{"formula": "Si2GeSn", "sg": "Pmm2", "xc": "PBE0", "remark": "doubtful: the step to a band edge, which was taken from another method's bands, may not hold here", "calculated Eg [eV]": 1.17}
{"formula": "K2TaNbO6", "sg": "Fm-3m", "xc": "DFT-PBE", "calculated Eg [eV]": 1.79, "measured": "KTa0.5Nb0.5O3 (alloy): band gap 3.6 eV"}